We ran DD-PBE0 on HSE06 geometries on the hydrogen-copper pair (H$_{i}$–Cu$_{Zn}$) in zincite (zinc(II) oxide) (charge +1, spin 1/2, about Cs symmetry, nucleus: O with 1 Cu at 1.90 Å and 3 Zn at 2.02 Å, 1.9 Å from the atom with the most spin) and found that its isotropic ¹⁷O hyperfine constant A$_{iso}$ is -43.0 MHz, its anisotropic ¹⁷O hyperfine coupling constant b (A∥ = a + 2b) is -20.9 MHz, its oxygen-17 quadrupole coupling constant (QCC) is -3.14 MHz and its net unpaired spin inside the atomic Voronoi polyhedron is 0.120 electrons.

When a zirconium substitutional on silicon (ZrSi) in α-quartz silicon dioxide (P3$_{2}$21, No. 154) (charge -1, spin 1/2, about C2 symmetry, nucleus: O with 2 Si at 1.61 to 1.62 Å, 3.52 Å from the atom with the most spin, mean of 2 alike) is calculated with HSE (remark: a lower, rearranged state exists), the isotropic ¹⁷O hyperfine constant A$_{iso}$ is -10.4 MHz, the anisotropic ¹⁷O hyperfine coupling constant b (A∥ = a + 2b) is -0.58 MHz, the oxygen-17 quadrupole coupling constant (QCC) is -5.51 MHz, the EFG asymmetry parameter η is 0.20, the net unpaired spin inside the atomic Voronoi polyhedron is 0.016 electrons and the s-orbital spin population in the atom's PAW sphere is 0.001 electrons.

When the hydrogen-fluorine pair (H$_{i}$–F$_{O}$) in alpha-aluminium oxide (charge +1, spin 1/2, about C1 symmetry, nucleus: O with 4 Al at 1.87 to 1.97 Å and 1 H at 2.06 Å, 2.06 Å from the atom with the most spin) is calculated with r²SCAN on HSE06 geometries (remark: this charge is never the stable one; in a test radical the isotropic part was over 25% off the all-electron value), the isotropic ¹⁷O hyperfine constant A$_{iso}$ is -37.9 MHz and the anisotropic ¹⁷O hyperfine coupling constant b (A∥ = a + 2b) is -8.99 MHz.

When a vacancy of O next to a vacancy of Si in HfSiO4 (I41/amd) (charge -3, spin 1/2, about Cs symmetry, nucleus: O with 1 Si at 1.62 Å and 2 Hf at 2.14 to 2.24 Å, 2.14 Å from the atom with the most spin) is calculated with PBEsol on HSE06 geometries, the isotropic ¹⁷O hyperfine constant A$_{iso}$ is -40.0 MHz, the anisotropic ¹⁷O hyperfine coupling constant b (A∥ = a + 2b) is -1.59 MHz and the net unpaired spin inside the atomic Voronoi polyhedron is 0.019 electrons.

When B on Hf's site in monoclinic HfO2 (P21/c) (charge 0, spin 1/2, about C1 symmetry, nucleus: O with 3 Hf at 2.05 to 2.10 Å, 2.83 Å from the atom with the most spin) is calculated with r²SCAN on HSE06 geometries (remark: in a test radical the isotropic part was over 25% off the all-electron value), the isotropic ¹⁷O hyperfine constant A$_{iso}$ is -5.13 MHz and the anisotropic ¹⁷O hyperfine coupling constant b (A∥ = a + 2b) is -3.27 MHz.

When As on Zr's site in monoclinic ZrO2 (P21/c) (charge 0, spin 1/2, about C1 symmetry, nucleus: O with 1 As at 1.78 Å and 2 Zr at 2.18 to 2.25 Å, 1.78 Å from the atom with the most spin) is calculated with PBEsol on HSE06 geometries (remark: this charge is never the stable one), the isotropic ¹⁷O hyperfine constant A$_{iso}$ is -35.3 MHz, the anisotropic ¹⁷O hyperfine coupling constant b (A∥ = a + 2b) is -14.0 MHz, the oxygen-17 quadrupole coupling constant (QCC) is -6.62 MHz and the net unpaired spin inside the atomic Voronoi polyhedron is 0.085 electrons.

When a vacant oxygen site (VO) in rutile (titania) (charge +1, spin 1/2, about Cs symmetry, nucleus: O with 3 Ti at 1.87 to 2.00 Å, 2.0 Å from the atom with the most spin) is calculated with r²SCAN on HSE06 geometries (remark: the defect's images may have set the spin's place; its structure isn't quite that of the measured centre; in a test radical the isotropic part was over 25% off the all-electron value), the isotropic ¹⁷O hyperfine constant A$_{iso}$ is 4.86 MHz and the anisotropic ¹⁷O hyperfine coupling constant b (A∥ = a + 2b) is -2.56 MHz.

We ran r²SCAN on HSE06 geometries on the nitrogen-nitrogen pair (NO–NO) in monoclinic gallia (charge -1, spin 1/2, on the O site with 3 Ga at a mean 1.87 Å and the O site with 3 Ga at a mean 1.87 Å, about C2h symmetry, nucleus: O with 3 Ga at 1.82 to 1.94 Å, 3.07 Å from the atom with the most spin, mean of 4 alike) (remark: this charge is never the stable one; in a test radical the isotropic part was over 25% off the all-electron value) and found that its isotropic ¹⁷O hyperfine constant A$_{iso}$ is 1.19 MHz and its anisotropic ¹⁷O hyperfine coupling constant b (A∥ = a + 2b) is 0.10 MHz.

When a zirconium–oxygen divacancy (VZr–VO) in ordered Hf$_{0.5}$Zr$_{0.5}$O$_{2}$ (Pc, No. 7) (polar orthorhombic phase, Hf and Zr in alternate (001) planes, charge -3, spin 1/2, on the O site with 1 Hf and 2 Zr at a mean 2.11 Å, about C1 symmetry, nucleus: O with 2 Zr at 2.09 to 2.27 Å and 2 Hf at 2.12 to 2.25 Å, 2.09 Å from the atom with the most spin) is calculated with PBEsol on HSE06 geometries, the isotropic ¹⁷O hyperfine constant A$_{iso}$ is -13.6 MHz, the anisotropic ¹⁷O hyperfine coupling constant b (A∥ = a + 2b) is -1.95 MHz, the oxygen-17 quadrupole coupling constant (QCC) is -1.19 MHz and the net unpaired spin inside the atomic Voronoi polyhedron is 0.015 electrons.

We ran DD-PBE0 on HSE06 geometries on a vacant germanium site (VGe) in alpha-quartz germanium oxide (P3$_{1}$21, No. 152) (charge -3, spin 1/2, about C1 symmetry, nucleus: O with 1 Ge at 1.77 Å, with the most spin) (remark: this charge is never the stable one) and found that its isotropic ¹⁷O hyperfine constant A$_{iso}$ is -40.2 MHz, its anisotropic ¹⁷O hyperfine coupling constant b (A∥ = a + 2b) is -139 MHz, its oxygen-17 quadrupole coupling constant (QCC) is -15.0 MHz and its net unpaired spin inside the atomic Voronoi polyhedron is 0.973 electrons.

When a nitrogen substitutional on oxygen (NO) in rock-salt magnesia (charge +1, spin 1, about D3d symmetry, nucleus: O with 6 Mg at 2.09 to 2.11 Å, 5.94 Å from the atom with the most spin, mean of 6 alike) is calculated with HSE, the isotropic ¹⁷O hyperfine constant A$_{iso}$ is -0.17 MHz, the anisotropic ¹⁷O hyperfine coupling constant b (A∥ = a + 2b) is -0.29 MHz, the oxygen-17 quadrupole coupling constant (QCC) is -0.15 MHz, the EFG asymmetry parameter η is 0.21, the net unpaired spin inside the atomic Voronoi polyhedron is 0.003 electrons and the p-projected spin magnetization within the atom's PAW sphere is 0.003 electrons.

We ran DD-PBE0 on HSE06 geometries on the hydrogen-vacancy pair (H$_{i}$–Va$_{In}$) in bixbyite indium sesquioxide (Ia-3, No. 206) (charge -1, spin 1/2, on the In site with 6 O at a mean 2.19 Å, about C1 symmetry, nucleus: O with 1 H at 2.05 Å and 3 In at 2.14 to 2.15 Å, 2.98 Å from the atom with the most spin) (remark: this charge is never the stable one) and found that its isotropic ¹⁷O hyperfine constant A$_{iso}$ is -4.41 MHz, its anisotropic ¹⁷O hyperfine coupling constant b (A∥ = a + 2b) is -4.73 MHz, its oxygen-17 quadrupole coupling constant (QCC) is 2.72 MHz and its net unpaired spin inside the atomic Voronoi polyhedron is 0.025 electrons.

We ran HSE on the vacancy-boron pair (VO–BSi) in sinoite (disilicon dinitride oxide) (charge 0, spin 1/2, about C1 symmetry, nucleus: O with 2 Si at 1.62 Å, 4.21 Å from the atom with the most spin) and found that its isotropic ¹⁷O hyperfine constant A$_{iso}$ is -3.28 MHz, its anisotropic ¹⁷O hyperfine coupling constant b (A∥ = a + 2b) is -0.73 MHz, its oxygen-17 quadrupole coupling constant (QCC) is -5.36 MHz, its EFG asymmetry parameter η is 0.06, its net unpaired spin inside the atomic Voronoi polyhedron is 0.005 electrons and its p-projected spin magnetization within the atom's PAW sphere is 0.003 electrons.

We ran DD-PBE0 on HSE06 geometries on Re on Ga's site in InGaZnO4 (P2/m) (Ga and Zn ordered in rows, charge +3, spin 1/2, about Cs symmetry, nucleus: O with 1 Re at 1.87 Å and 3 In at 2.34 to 2.38 Å, 1.87 Å from the atom with the most spin) and found that its isotropic ¹⁷O hyperfine constant A$_{iso}$ is -4.77 MHz, its anisotropic ¹⁷O hyperfine coupling constant b (A∥ = a + 2b) is -15.5 MHz, its oxygen-17 quadrupole coupling constant (QCC) is 2.60 MHz and its net unpaired spin inside the atomic Voronoi polyhedron is 0.082 electrons.

When the oxygen-carbon pair (O$_{i}$–C$_{i}$) in 4H-silicon carbide (4H polytype, charge +1, spin 1/2, about Cs symmetry, nucleus: O with 1 C at 1.46 Å and 2 Si at 1.67 to 1.74 Å, part of the defect, 2.18 Å from the atom with the most spin) is calculated with PBEsol on HSE06 geometries, the isotropic ¹⁷O hyperfine constant A$_{iso}$ is 2.36 MHz, the anisotropic ¹⁷O hyperfine coupling constant b (A∥ = a + 2b) is -0.26 MHz, the oxygen-17 quadrupole coupling constant (QCC) is 6.88 MHz and the net unpaired spin inside the atomic Voronoi polyhedron is 0.006 electrons.